compound & symmetry & case & theory & remark & result \\
\hline
O/Rh(100) adlayer system with atomic O & - & surface cell area 1.16 nm² & optB88-vdW//rev-vdW-DF2 & - & E$_{form}$ per adsorbate (mean, 0.9 nm⁻², O$_2$(g) reference) -2.20 eV; E$_{form}$ per adsorbate (mean, 2.6 nm⁻², O$_2$(g) reference) -2.20 eV \\
V_O + N near the interface of a-Al$_2$O$_3$ on a-InGaZnO$_4$ & - & 0.6 Å deep in a-Al$_2$O$_3$, measured from interface 1 & HSE06 hybrid DFT & one site in one model; shallow levels aren't counted; the passivant doesn't stay bonded at the defect; includes a wider rearrangement of the stack; a more oxidized form may be more stable; its depth differs with its charge & preferred charge state for a Fermi level at the valence band top of amorphous InGaZnO$_4$ 5 e \\
CN$_4$Si$_2$ & Aea2, No. 41 & Ta on the C site, μ$_i$ = μ$_i$(pure element) for every species & HSE06 hybrid DFT & a hybrid suits this metal reservoir poorly; not checked against measurements & defect formation enthalpy with the Fermi energy at midgap 1.42 eV; most stable charge state with the Fermi level at midgap 1 e; ΔE$_f$(q = +2) with the Fermi energy at the VBM -2.06 eV; ΔE$_f$(q = +1) with the Fermi energy at the VBM -1.48 eV; ΔE$_f$(q = -1) with the Fermi energy at the VBM 4.97 eV; ΔE$_f$(q = -3) with the Fermi energy at the VBM 13.75 eV \\
C vacancy near the SiO$_2$/4H-SiC(1$\bar{1}$00) interface & - & site coordinated to 4 Si in the 4H-SiC layer, at a distance of 2.1 Å from interface 2 & HISS & one site in one model; the defect moves or rebonds away from this site; the same calculation in HSE06 missed its lab check & (+2/+1) charge transition level above the VBM of 4H-SiC 1.98 eV; (+1/0) charge transition level above the VBM of 4H-SiC 2.74 eV \\
the aqueous cleavage of the V-O bond of VO(OH)2-OVO(OH)2 (a cluster model of V2O5) by F⁻ & - & 3 further explicit waters, etchant at 1 mol/L, a path on which the metal first binds the new group & ωB97M-V/SMD//B3LYP-D4 & this method missed its lab check; the vibrations don't confirm a saddle; the metal has fewer neighbors than in many solids, so may react far more easily than its film; the metal may hold too few waters; ωB97M-V's barriers on metals are below measured ones; forms with a further bridge, which can be much lower, were left out & Gibbs free energy barrier at 25 °C (largest rise from the reactants or any preceding minimum) 41.3 kJ/mol; log10 of the pseudo-first-order Eyring rate constant per bond in s⁻¹ at 25 °C and 1 mol/L etchant 5.6 \\
amorphous phase of In-Ga-Zn-O with 3:1:2 cation stoichiometry & - & Zn atom (bonded to 4 O; 3.71 Å from the defect) at an O vacancy with one H 4.0 Å away (charge -1; as H on metal; the missing O was bonded to 2 In and 2 Zn; the metals nearest to the vacant site are In at 1.3 Å, In at 1.7 Å, In at 2.8 Å, Zn at 3.8 Å and Ga at 3.8 Å) & HSE06 on r2SCAN geometries & such values missed their lab check; a learned potential made the glass; metals trap two of the electrons, and in HSE06 such forms are almost never as stable as charge +1 & ⁶⁷Zn quadrupolar coupling constant C_Q -30.8 MHz \\
C & Fd$\bar{3}$m, No. 227 & substitutional O atom, charge -2, Cs but nearly C2v symmetry, atom: the defect's O, with 2 C as neighbours & r2SCAN meta-GGA & - & bond angle θ(C-O-C) 130 deg \\
hydroxylated w-ZnO(10$\bar{1}$0), 3.0 OH_t + 3.0 OH_b + 3.0 H$_2$O per nm² & - & C atom (in C8H24N4Ta; bonded to 3 H and N; one of 8 alike) of the adsorbed product of the step O-H* + Ta(NMe2)5 → O-Ta(NMe2)4* + HNMe2, areal coverage of 0.75 per square nanometer & PBEsol ΔSCF on r2SCAN+rVV10 geometries & its lab check passed, but had no case like this; the product may have lower forms & E$_B$(C 1s) (adsorbate-free surface E$_{vac}$ = 0, calibrated to one experimental line) 289.72 eV \\
gas-phase oxidative addition of PH$_3$ to Ru(CO)$_3$ to form RuH(PH$_2$)(CO)$_3$ & - & - & ωB97X-D3(BJ) & - & entropy change of the reaction at 298 K and 1 bar -158.1 J/(mol K); ΔZPE of reaction 8.3 kJ/mol \\
bare TiN(100) & - & Si atom (bonded to 2 C and 2 Cl, and to N of the surface) of intact adsorbed SiMe2Cl2, coverage 0.86 per nm² & PBEsol ΔSCF on r2SCAN+rVV10 geometries & not checked against measurements; partly dissociated, with a bond stretched by over 18%; at best metastable, as a reacted form is lower & core-level Si 2p3/2 binding-energy shift (relative to Si bonded to 2 C and 2 Cl in gaseous SiMe2Cl2, after adding the adsorbate-free surface's work function) -3.07 eV \\
bare Ir(111) substrate & - & ordered monolayer of the phosphonic acid C8H19O3P (R-PO(OH)2 → RPO3* + H2, R = octyl), 4.49 molecules per square nanometre, with 2 in the computational cell & rev-vdW-DF2 & this kind of calculation missed its lab check & SAM thickness (uncoated surface's top atom to molecules' top atom, H atoms excluded) 11.0 Å \\
amorphous phase of Si$_4$O$_5$N$_2$ & - & reaction Si-N + HCl → Si-Cl + H-N of one molecule with one Si-N bond, at the TS of a bond of 1.73 Å taken as typical, attacked Si having 2 O and 2 N neighbours, leaving N having 3 Si neighbours at 123° and 125° from the bond & r2SCAN+rVV10 & a learned potential made the glass; the attacked bond doesn't fully break; a higher saddle may lie on the way & internuclear distance r between the attacked silicon and the leaving nitrogen 1.90 Å; distance of the molecule's chlorine atom from the attacked silicon atom 2.62 Å; separation between the incoming molecule's Cl and the transferred H 1.61 Å; interatomic distance between the departing N and the migrating H 1.19 Å \\
BiSbTe$_3$ & P2/m, No. 10 & interstitial Ni atom, ordered compound, μ$_i$ set to the pure elements & HSE06 hybrid DFT & an unsure finite-size correction; a lower state may be missing; a hybrid suits this metal reservoir poorly; not checked against measurements & defect formation enthalpy with the Fermi energy at midgap 0.41 eV; most stable charge state with the Fermi level at midgap 1 e; ΔE$_f$(q = +2) with the Fermi energy at the VBM -0.17 eV; ΔE$_f$(q = +1) with the Fermi energy at the VBM 0.10 eV; ΔE$_f$(q = 0) with the Fermi energy at the VBM 0.57 eV \\
a-InGaO (In:Ga = 3:1) & - & Ga atom (neighbours O at 1.85, 1.87, 1.90, 2.00 and 2.03 Å; nearest metal Ga at 2.92 Å; 2.24 Å from the defect) at an O vacancy (charge +2; the missing O was bonded to 3 In and 1 Ga; nearest metals In at 2.2 Å, Ga at 2.2 Å, In at 2.3 Å, In at 2.5 Å and In at 3.3 Å) & LAK on r2SCAN geometries & such values missed their lab check; a learned potential made the glass; the structure isn't a minimum in HSE06 & NQCC C_Q for Ga-71 -16.8 MHz; quadrupolar asymmetry parameter η$_Q$ 0.49 \\
beta-N$_4$Si$_3$ & - & Rh on the Si site, +1 charge state, 1 × 10²⁰ defects per cm³, excluding scattering by free carriers, isotropic average & r2SCAN + T-matrix and Boltzmann transport & this method missed its lab check on dopants that give free carriers; the defect's scattering is probably a little low; may not be converged in the phonon mesh; this method makes the pure crystal's conductivity far too high & κ$_L$ at 200 K 83.6 W/m-K; κ$_L$ at 400 K 51.7 W/m-K; κ$_L$ at 600 K 38.9 W/m-K \\
protonolysis reaction Nb(CH$_3$)$_3$Cl$_2$(g) + HCOOH(g) → Nb(HCOO)(CH$_3$)$_2$Cl$_2$(g) + CH$_4$(g) & - & - & PW6B95-D3(BJ)//ωB97X-D3(BJ) & the same calculation in ωB97M-V missed its lab check on activation energies & enthalpy of activation at 298 K (singlet pathway, from separated reactants) 11.4 kJ/mol \\
α-O$_2$Te & P4$_1$2$_1$2, No. 92 & Ce on the Te site & HSE06 hybrid DFT & this charge state isn't settled & shortest Ce–O separation, defect charge -3 2.32 Å; cerium displacement from the lattice site in the -3 charge state 0.51 Å \\
Pca2_1 ZrO$_2$ (100) slab in vacuum (6 cation layers) & - & polar axis along c, 1×2 supercell, clean surfaces, 1 Be substituting for Zr in the second cation layer, 1 O vacancy, both per 51 Å² supercell & LDA on r2SCAN+rVV10 geometries & not checked against measurements & Be incorporation energy per Be (wurtzite BeO in, monoclinic ZrO$_2$ out) 1.374 eV per Be; ΔE$_{vac}$(doped) − ΔE$_{vac}$(undoped) with ΔE$_{vac}$ taken as dopant-side face minus far face 0.22 eV \\
bare Ge(100), with buckled dimers (p(2×2)) & - & band of the N-C stretch of CH3 bonded to N (mixed with the C-C stretch of CH3 bonded to C; the 3rd highest in wavenumber of 3 such; 3 modes per cell) at the reacting site after the step Hf(NEtMe)4 → Hf(NEtMe)3* + NEtMe*, 1.3 nm² cell & r2SCAN+rVV10 & not checked against measurements; the product may have lower forms & per-cell infrared absorption intensity for light polarized normal to the surface 16 km/mol \\
InGaZnO4 (R3m) with Ta on 6.25% of the Zn sites (7.7×10²⁰ cm⁻³) & - & crystal with Ga and Zn in separate layers, periodic array of neutral dopants, at the undoped r2SCAN lattice, site symmetry m, no spin-orbit coupling & TASK on r2SCAN geometries & not checked against measurements & mean energy of the Ta d level in the conduction band relative to the VBM 4.53 eV; lower edge of the Ta d level in the conduction band relative to the VBM 4.50 eV; highest energy of the Ta d manifold in the CB relative to the VB edge 4.57 eV; fractional occupation of the Ta d level in the conduction band 0.0 %; Ta site-projected character of the CB-resonant Ta d state 68 % \\
a Ga vacancy near the interface of Al2O3 on In0.5Ga0.5As(110) & - & 9.1 Å into the In0.5Ga0.5As from interface 2, the lower (110) face of In0.5Ga0.5As against Al2O3, at a site bonded to 4 As & HSE06 hybrid DFT & one site in one model; a metastable level; the defect moves or rebonds away from this site; this method missed its lab check & vertical trap level above E$_V$ of In$_{0.5}$Ga$_{0.5}$As, charge state +3 → +2 0.58 eV; E(q = +2, geometry of q = +3) − E(q = +2, relaxed geometry) 0.47 eV; vertical trap level above E$_V$ of In$_{0.5}$Ga$_{0.5}$As, charge state +2 → +3 -0.46 eV; E(q = +3, geometry of q = +2) − E(q = +3, relaxed geometry) 0.57 eV; mass-weighted displacement ΔQ between charge states +3 and +2 9.0 amu^½ Å \\
near-interface O vacancy in Si$_2$N$_2$O/Si(001) & - & at a depth of 1.8 Å in amorphous Si$_2$N$_2$O from interface 2, 2-fold coordinated by Si & HSE06 hybrid DFT & one site in one model; one charge is only metastable; the defect moves or rebonds away from this site; its rebonding leaves an atom further out short of a bond; this method missed its lab check; includes rebonding & mass-weighted displacement ΔQ between charge states +2 and +1 4.0 amu^½ Å \\
α-cristobalite SiO2(101) with 4.9 single silanols per nm² & - & band of the torsion of OH bonded to Si (one mode per cell) at the reacting site after the step O-HfCl3* + N2H4 → O-HfCl2(NHNH2)* + HCl (earlier: HfCl4 binds at O-H and loses Cl as HCl), 1.6 nm² cell & DFT (PBEsol) & not checked against measurements; another conformer than in r2SCAN+rVV10; the product may have lower forms; rough, from few k-points & absolute IR intensity A per cell (E ∥ surface, both directions summed) 77 km/mol \\
Hf$_{0.5}$Zr$_{0.5}$O$_2$ (orthorhombic) between TiN(111) contacts & - & O on N's site (3.5 Å into the electrode from the electrode's outer plane that the polarization points towards; nearest its centre are O at 0.0 Å, Ti at 2.2 Å and Ti at 2.2 Å) in a stack & PBEsol on r2SCAN geometries & atoms' shifts narrowly missed their lab check; one small model of the interface; the stack's own moments are left out & defect-induced initial-state Ti 2p binding-energy shift averaged over 6 atoms 2.2 Å from the defect center -0.02 eV; defect-induced initial-state N 1s binding-energy shift averaged over 10 atoms 3.0 Å from the defect center 0.02 eV \\
bare Co(0001) & - & band of the bend of NH bonded to C and two Co (mixed with the bend of CH bonded to two C; the highest in wavenumber of 3 such; one mode per cell) at the reacting site after the step aniline → NHPh* + H* (aniline dissociates at a bond to H), 0.8 nm² cell & DFT (PBEsol) & such values missed their lab check in r2SCAN+rVV10; the product may have lower forms & harmonic vibrational frequency 1098 cm-1 \\
cubic O$_3$Y$_2$ & Ia$\bar{3}$, No. 206 & Si on the Y site, 6-fold O-coordinated Y site, mean distance 2.28 Å, total magnetic moment 0 μB for q = -1 and 1 μB for q = -2, metastable configuration for q = -1 & HISS & it has rearranged away from the named sites; such barriers missed their lab check, and real ones can be far lower & classical thermal barrier for electron capture from the 1D configuration-coordinate model, starting charge state -1 0.01 eV; Marcus activation energy for electron capture by the defect in charge state -1 0.01 eV \\
cleavage of the acetylacetonate ligand from adsorbed AlH(acac) on Al/Ru-terminated RuAl(110) (both fragments remaining adsorbed) & - & acac: acetylacetonate & rev-vdW-DF2 & DFT didn't follow the whole path & Al–O distance in the transition state, breaking bond 1.89 Å; imaginary frequency of the transition state (magnitude, rigid slab) 136 cm-1; total net Bader charge of the adsorbed species in the TS geometry -0.32 e; ZPE(TS) − ZPE(reactant state) -0.09 eV \\
pristine (001) facet of m-HfO$_2$ & - & O atom (bonded to C, and to Hf of the surface) of intact adsorbed CO2, areal coverage of 0.95 per square nanometer & PBEsol ΔSCF on r2SCAN+rVV10 geometries & not checked against measurements; the surface is metastable, as it has a lower form & O 1s core-electron binding energy shift (ΔCEBE) relative to O bound to C in an isolated CO$_2$ molecule -3.38 eV \\
amorphous In-Ga-Zn oxide (In:Ga:Zn = 2:1:3) & - & O atom (bonded to 3 In and 1 Zn; 2.71 Å from the defect) at an O vacancy holding one H (charge -1; as H on metal; the missing O was bonded to 2 In and 2 Zn; nearest metals Zn at 1.5 Å, In at 1.7 Å, Zn at 2.1 Å, In at 2.5 Å and In at 3.5 Å) & r2SCAN meta-GGA & not checked against measurements; a learned potential made the glass; it may ionize in a larger cell; metals trap two of the electrons, and in HSE06 such forms are almost never as stable as charge +1; without the cell's charged background, about 0.2 eV higher per unit of positive charge; with the core hole its sign may differ & initial-state contribution to the O 1s binding energy shift from the average over O atoms in the defect-free film 0.08 eV; initial-state ΔBE(O 1s) vs. the same atom without the defect -0.01 eV \\
amorphous phase of In-Ga-Zn-O with 5:1:6 cation stoichiometry & - & Ga atom (bonded to 4 O; 2.38 Å from the defect) at interstitial H (charge -1; as a hydroxyl; nearest metals Ga at 2.4 Å, In at 2.5 Å, Ga at 2.5 Å, Zn at 2.6 Å and Zn at 2.6 Å) & r2SCAN meta-GGA & not checked against measurements; a learned potential made the glass; it may ionize in a larger cell; metals trap two of the electrons, and in HSE06 such forms are almost never as stable as charge +1; includes a lasting rearrangement of the glass; without the cell's charged background, about 0.2 eV higher per unit of positive charge; with the core hole its sign may differ & initial-state contribution to the Ga 1s binding energy shift from the average over Ga atoms in the defect-free film -0.29 eV; initial-state ΔBE(Ga 1s) vs. the same atom without the defect -0.15 eV \\
Ni(CH2CHCH2)Cp adsorbed on Si-terminated NiSi2(111) precovered with 5.2 H per nm² & - & 1.15 nm² cell & rev-vdW-DF2 & - & Bader net charge Q$_{ads}$ -0.57 e; Δφ on adsorption -0.80 eV; largest harmonic frequency of the adsorbed species 3158 cm-1 \\
Si-H cleavage by NH$_2$O⁻(aq) in SiH$_3$-H & - & 3 additional explicit H₂O, etchant at 1 mol L⁻¹, associative reaction path & DLPNO-CCSD(T)/CBS//B3LYP-D4 plus ωB97M-V/SMD solvation & this method missed its lab check; the change with temperature is unreliable & log10 of the pseudo-first-order Eyring rate constant per bond in s⁻¹ at 80 °C and 1 mol/L etchant 0.3 \\